Simulation summary

Formula & Symmetry & Case & Functional & Remark & q$_{max}$ (stable charge states) [e] & Lowest charge state that is stable [e] \\
\hline
alpha-AlF$_{3}$ & R$\bar{3}$c & point defect Zn$_\text{Al}$ & r2SCAN with HSE06 band edges & a further charge may be stable; this method missed its lab check & 0.00 & -1 \\